DFT results

orthorhombic Y₂AgAl₈ (space group Cmmm), Zn on the Al site (site 2 of 3), 1-in-24 replacement | r2SCAN meta-GGA | lattice constant a: 6.107 Å | lattice constant b: 6.108 Å | lattice constant c: 11.18 Å | mean distance from the doped site to its 12 nearest neighbours: 3.007 Å | change in volume per atom: -0.215 %
monoclinic potassium metaniobate (space group Pm), La on the K site, 1-in-6 replacement | r2SCAN meta-GGA (remark: doubtful: it includes the strain energy of another functional's geometry) | substitution energy: -3.37 eV